Q: What does r2SCAN meta-GGA give for famatinite-type Cu3SbSe4?
A: The average DOS within approximately ±0.4 eV of the Fermi level is 0.334 states/eV per atom.

Task: estimate the r2SCAN meta-GGA result for Ga substituting for Al (site 4 of 4) in Al4N2PAs in R3m (1 in 16).
Answer: average DOS within approximately ±0.4 eV of the Fermi level 0.072 states/eV per atom

Task: estimate the DFT (PBEsol) result for Mn8LiCo15Si8 in F-43m.
Answer: average DOS within approximately ±0.4 eV of the Fermi level 0.374 states/eV per atom, spin polarization near EF 70.05 % and maximum site-projected spin moment 2.942 μB

Q: What does MS2 give for a neutral vacant Ca site (Vac_Ca) (next to 2 Ca and 6 Mg) in Ca4Mg3 in R-3 (supercell of 28 atoms)?
A: The average DOS within approximately ±0.4 eV of the Fermi level is 0.858 states/eV per atom.

Q: What does HSE06 hybrid DFT give for Ti3Co2Cu3 in P-62m?
A: The average DOS within approximately ±0.4 eV of the Fermi level is 0.373 states/eV per atom.

Task: estimate the HSE06 hybrid DFT result for LaPu2B6C3 in R-3m (remark: not the ground state).
Answer: average DOS within approximately ±0.4 eV of the Fermi level 0.221 states/eV per atom, spin polarization near EF 15.11 % and maximum site-projected spin moment 4.346 μB

Q: What does r2SCAN+rVV10 give for Ni incorporated on the Rh sublattice (Ni_Rh) (next to 8 Rh and 4 V) in VRh6Ga in P4/mmm (1 out of 24)?
A: The average DOS within approximately ±0.4 eV of the Fermi level is 0.810 states/eV per atom.

Task: estimate the r2SCAN+rVV10 result for Cr incorporated on the Pt sublattice (Cr_Pt) in ZrPtSe2Te2 in P-3m1 (1 out of 4).
Answer: average DOS within approximately ±0.4 eV of the Fermi level 0.291 states/eV per atom, spin polarization near EF 7.29 %, net spin magnetisation per cell 2.699 μB and maximum site-projected spin moment 3.073 μB

Q: What does HSE06 hybrid DFT give for a neutral native Zr interstitial (Zr_i) in Zr3VC2 in P63/mmc (supercell of 36 atoms) (remark: not the ground state)?
A: The average DOS within approximately ±0.4 eV of the Fermi level is 0.358 states/eV per atom, the spin polarization near EF is -6.67 %, the net spin magnetisation per cell is 9.989 μB and the maximum site-projected spin moment is 2.280 μB.

Q: What does HSE12 give for B incorporated on the Se sublattice (B_Se) (3-fold site) in LaRh6Se8 in R-3 (1 out of 16)?
A: The average DOS within approximately ±0.4 eV of the Fermi level is 0.303 states/eV per atom.

Q: What does HSE12s give for Ti9Sc2Al25 in Immm (intermediate pair configuration)?
A: The average DOS within approximately ±0.4 eV of the Fermi level is 0.444 states/eV per atom.

Task: estimate the DFT (PBEsol) result for vanadium incorporated on the Ti sublattice in CaTi2O4 in Cmcm (1 out of 12).
Answer: average DOS within approximately ±0.4 eV of the Fermi level 0.398 states/eV per atom, spin polarization near EF -4.48 %, net spin magnetisation per cell 1.05 μB and maximum site-projected spin moment 1.448 μB